Simulation summary

crystal	symmetry	case	functional	remark	result
encounter complex of ZnCl2 and SiF2 preceding the gas-phase insertion that yields Zn(SiClF2)Cl	-	singlet	ωB97X-D3(BJ)	-	molar entropy at 298 K and 1 bar referenced to the isolated reactants -128.3 J/(mol K); r_Zn–F (extra reactant–reactant bond) 2.12 Å; bond order (Mayer) of the additional Zn···F bonding interaction between the reactants 0.23; sum of Hirshfeld charges on the atoms of the first reactant 0.10 e
monoclinic ZrO2	-	complex of a substitutional fluorine impurity at the oxygen site and a substitutional silicon impurity at the zirconium site, charge +1, on the O site with 3 Zr at 2.05 to 2.16 Å	r²SCAN	such values missed their lab check	O 1s binding energy shift relative to defect-free bulk in the initial-state approximation (single atom 3.2 Å from the defect centre) 0.20 eV; O 1s binding energy shift relative to defect-free bulk in the initial-state approximation (single atom 3.4 Å from the defect centre) 0.10 eV; O 1s binding energy shift relative to defect-free bulk in the initial-state approximation (single atom 3.7 Å from the defect centre) 0.05 eV; O 1s BE(defective) − BE(pristine), initial state only, 2-atom mean for the lower-valued of 2 kinds of site at 3.8 Å from the defect centre 0.14 eV; initial-state O 1s core-level binding energy shift relative to the pristine crystal for an atom 3.8 Å from the defect center (higher value of 2 inequivalent site types at that distance) 0.18 eV; O 1s binding energy shift relative to defect-free bulk in the initial-state approximation (single atom 4.2 Å from the defect centre) 0.35 eV
amorphous InZnO_x (In/Zn = 1/5)	-	Zn atom (bonded to 5 O; 2.67 Å from the defect) at interstitial H (charge +1; as a hydroxyl; nearest metals Zn at 2.4 Å, Zn at 2.5 Å, Zn at 2.6 Å, Zn at 2.6 Å and Zn at 2.7 Å)	r²SCAN	not checked against measurements; a learned potential made the glass; includes a lasting rearrangement of the glass; without the cell's charged background, about 0.2 eV higher per unit of positive charge; with the core hole its sign may differ	ΔEB(Zn 1s, initial state) with respect to the pristine-film Zn average -0.43 eV; initial-state contribution to the Zn 1s binding energy shift, referenced to the same atom with no defect present 0.00 eV
a free-standing (111) film of 8 cation layers cut from monoclinic (P21/c) HfO2	-	bare	LDA on r2SCAN+rVV10 geometries	not checked against measurements	surface energy σ (mean of both faces) 1.65 J m⁻²; excess energy over the monoclinic bulk crystal (space group P21/c) 311.8 meV per cation; size of the vacuum-level shift from one face to the other 0.00 eV
3C-GaP	-	phosphorus monovacancy, charge 0, spin 1/2, about Cs symmetry, nucleus: Ga with 4 P at 2.36 to 2.37 Å, 3.92 Å from the atom with the most spin, mean of 2 alike	PBEsol on HSE06 geometries	this charge is never the stable one	spin density integrated over the atom's Voronoi cell 0.014 electrons
two-atom system of uncharged Al and Se in free space	-	lowest electronic state found, positive if the Se end is positive	scalar-relativistic r2SCAN	-	permanent dipole moment (PDM) at R = 0.5 Å 2.53 D; permanent dipole moment (PDM) at R = 0.7 Å 1.39 D; permanent dipole moment (PDM) at R = 0.8 Å 1.25 D; permanent dipole moment (PDM) at R = 0.9 Å 0.99 D; permanent dipole moment (PDM) at R = 1 Å 0.71 D; permanent dipole moment (PDM) at R = 1.1 Å 0.34 D
missing O atom with 2 H atoms added, near the boundary of amorphous HfO2 on amorphous InGaZn4O7	-	0.9 Å into the amorphous InGaZn4O7 from interface 2	r²SCAN	one site in one model; a nearby site is lower; a lower state of another sort isn't counted; a lower structure may be missing; includes a wider rearrangement of the stack; not checked against measurements	energy released on binding 2 free H atoms at constant charge +2 7.99 eV
wurtzite CdS	-	interstitial iron	HSE	-	nearest-neighbour distance dNN of Fe (neighbour: S), charge +2 2.29 Å; nearest-neighbour distance dNN of Fe (neighbour: S), charge +1 2.27 Å
wurtzite GaN	P63mc	Sb on Ga's site, charge +1, spin 1/2, about C3v symmetry, nucleus: N with 3 Ga at 1.97 Å and 1 Sb at 2.07 Å, 3.44 Å from the atom with the most spin, mean of 3 alike	DD-PBE0 on HSE06 geometries	-	isotropic hyperfine parameter A_iso of ¹⁴N 65.4 MHz; ¹⁴N dipolar HFCC A_dip (A∥ = A_iso + 2A_dip) 7.07 MHz; ¹⁴N NQCC 1.00 MHz; spin density integrated over the atom's Voronoi cell 0.141 electrons
vacuum-separated ZrO2 (-111) slab containing 6 cation layers and constructed from the monoclinic structure (space group P21/c)	-	bare, doped with 1 Al for Zr and 1 interstitial H per 44 Å² cell, dopants in the outermost cation layer	r2SCAN+rVV10	not checked against measurements	dissolution energy of aluminium from α-alumina and H2O, with monoclinic ZrO2 as by-product -0.121 eV per Al; doping-induced change in the vacuum level difference (dopant-side surface minus opposite surface) -0.21 eV
amorphous InGaO_x (In/Ga = 1/2)	-	In atom (neighbours O at 2.12, 2.15, 2.19, 2.20 and 2.35 Å; H at 1.97 Å; nearest metal Ga at 3.02 Å; 1.97 Å from the defect) at an O vacancy holding two H (charge 0; as two H on metals; the missing O was bonded to 1 In and 2 Ga; nearest metals Ga at 1.9 Å, In at 2.4 Å, In at 3.1 Å, Ga at 3.3 Å and Ga at 3.4 Å)	r²SCAN	such values missed their lab check, which had only other elements; a learned potential made the glass; includes a lasting rearrangement of the glass	¹¹⁵In quadrupolar coupling constant C_Q -133 MHz; η (EFG) 0.35
dried amorphous SiO2 substrate with exposed, strained silicon sites and 1.4 × 10¹⁴ free OH groups per cm²	-	B atom (bonded to 3 F, and to O of the surface) of intact adsorbed BF3, coverage 0.69 per nm²	PBEsol ΔSCF on r2SCAN+rVV10 geometries	not checked against measurements; one small patch, and a learned potential made the glass; the surface is metastable, as it has a lower form; at best metastable, as a reacted form is lower	B 1s CLS relative to B coordinated to 3 F in an isolated BF3 molecule -3.23 eV
one Zn atom on free-standing monolayer 1H-MoS2 with two neighbouring empty S columns	-	-	RPBE on r2SCAN+rVV10 geometries	the same calculation in r2SCAN+rVV10 missed its lab check	binding energy at the most stable site, relative to the free atom (positive = bound) 0.30 eV; ΔETS for atom permeation, referenced to the gas-phase atom 1.74 eV; energy relative to an adatom on the pristine sheet at its deepest site -0.45 eV; energy difference between the penetration transition state and an adatom on the pristine sheet, positive if the transition state is higher 1.59 eV
non-crystalline In–Ga–Zn oxide with [In]:[Ga]:[Zn] = 4:1:1	-	Ga atom (bonded to 5 O at 1.85 to 2.13 Å), defect-free, quenched sample 4	r2SCAN with semicore states	such values missed their lab check; a learned potential made the glass; the sign means little, as η is near 1	⁷¹Ga quadrupole coupling constant (C_Q) 15.1 MHz
diamond cubic Si	-	interstitial ruthenium, charge 0, spin 1, about Td symmetry, nucleus: Ru with 10 Si at 2.43 to 2.74 Å, part of the defect and with the most spin	DD-PBE0 on HSE06 geometries	transition-metal guests' couplings missed their lab check; the orbital term is left out, and may be large	one third of the trace of the ¹⁰¹Ru hyperfine tensor 38.2 MHz; axial HFC constant b for Ru-101 (A_parallel = a + 2b) 0.00 MHz
amorphous form of InGaZnO4	-	Ga atom (bonded to 4 O; 2.62 Å from the defect) at interstitial H (charge -1; as a hydroxyl; nearest metals Zn at 2.4 Å, Ga at 2.6 Å, In at 2.6 Å, In at 2.9 Å and Zn at 3.2 Å)	r²SCAN	not checked against measurements; a learned potential made the glass; it may ionize in a larger cell; metals trap two of the electrons, and in HSE06 such forms are almost never as stable as charge +1; includes a lasting rearrangement of the glass; without the cell's charged background, about 0.2 eV higher per unit of positive charge; with the core hole its sign may differ	ΔEB(Ga 1s, initial state) with respect to the pristine-film Ga average -0.44 eV; initial-state contribution to the Ga 1s binding energy shift, referenced to the same atom with no defect present -0.50 eV
bare Ru(0001) slab	-	Cr atom (in C4CrO4; bonded to 4 C, and to 3 Ru of the surface) of reacted Cr(CO)6 (split into C4CrO4 (on Ru) and 2 × CO (on Ru)), coverage 0.99 per nm²	r2SCAN ΔSCF on r2SCAN+rVV10 geometries	not checked against measurements; other products may be lower; less sure for a transition metal in a compound	Cr 2p3/2 binding energy shift relative to Cr bonded to 6 C in gas-phase Cr(CO)6, with the work function of the adsorbate-free surface added -2.95 eV; initial-state Cr 2p3/2 binding energy shift (vs. Cr bound to 6 C in gaseous Cr(CO)6, work function of the adsorbate-free surface added) -0.13 eV; core-hole screening part of ΔEB(Cr 2p3/2) relative to Cr coordinated by 6 C in Cr(CO)6(g), with the adsorbate-free work function Φ added -2.82 eV
substitutional copper on an ruthenium site in a-Ru50Ta50	-	mean over sites	r²SCAN	this method missed its lab check; a learned potential made the glass; only 2 sites gave a value; sites were chosen for an easy hop of the host's atom	vacancy-mechanism activation energy referenced to Ru self-diffusion, ΔEm − Eb with Eb positive for attraction 0.10 eV
a-Si3N4 slab terminated by NH2 (4.3 nm⁻²) and NH (4.3 nm⁻²)	-	reaction N-H* + Hf(NO3)4 → N-Hf(NO3)3* + HNO3 at a full inhibitor layer of acetylacetone (enol) (bound by Hacac + NH2* → C5H7O2* + NH3; 3.4 per nm²), 1.16 nm² cell	HSE06-D3(BJ)//r2SCAN+rVV10	not checked against measurements; from a constrained structure, not a true saddle; its edge-sharing tetrahedra may be unusually reactive; one patch of a glass that a learned potential made; the slab has a lower form	ΔE‡ relative to the separated reactants 3.97 eV; Ea from the adsorbed state 5.47 eV; ΔE‡ shift of the TS level by the inhibitor (inhibited − uninhibited, best site on each) 4.76 eV
N_O defect in a-In-Zn-O (In/Zn = 1/1)	-	at an O site originally bonded to In at 2.08 Å, In at 2.12 Å, In at 2.15 Å, Fermi level at the conduction band minimum, against ½N2 and ½O2	HISS	a learned potential made the glass; not checked against measurements, and a related check on crystals missed; a single hole may be bound too weakly; one site in one model; may include the glass's own relaxation	E_f (q = 0) 4.51 eV
bare RuAl (110) substrate	-	surface Ru atom (bonded to 6 Al and 4 Ru, and to 2 C of the adsorbate; 0.2 Å above the adsorbate-free surface's top heavy atom) beside reacted tricarbonyl(2,3-dimethylbutadiene)ruthenium (split into C8H10O2Ru (on Al and Ru) and CO (on Ru)), coverage 1.00 per nm²	RPBE ΔSCF on r2SCAN+rVV10 geometries	its lab check passed, but had no case like this; other products may be lower	Ru 3d5/2 binding energy shift relative to the substrate peak 0.68 eV
bare C54-TiSi2(001)	-	Al atom (bonded to 3 Cl, and to 2 Si and 2 Ti of the surface) of intact adsorbed AlCl3, coverage 0.64 per nm²	r2SCAN on r2SCAN+rVV10 geometries	the thin slab distorts; the surface is metastable, as it has a lower form; at best metastable, as a reacted form is lower; a bond of the surface opens	ground-state Bader charge of Al 2.03 e; Bader charge on core-ionised Al, counting the hole's positive charge 1.15 e; adsorbate's uptake of Bader electrons in response to core ionisation (overstates the charge transfer) 1.60
Cl substituting for Ti at the coincidence interface of C54 TiSi2(001) with two sheets of graphene	-	one solute atom per 0.59 nm², matched at 1:4 surface cells, rotated by 0.1°, graphene strained by -2.8% and -3.4%, with a the shortest axis and c the longest	rev-vdW-DF2	the same calculation in r2SCAN missed its lab check; an idealized interface, with no sites tried inside the graphene; a lower, rearranged form isn't counted	solute-induced change in the work of separation per solute atom in the Rice-Wang model, solute on the TiSi2 side after fracture (negative = embrittling) -1.44 eV
breakdown of CCHCHCC already adsorbed on Al/Co-terminated CoAl(110) into CHCC* and CHC*	-	-	RPBE//rev-vdW-DF2	not checked against measurements	surface reaction energy ΔE, each adsorbate in its own cell 1.35 eV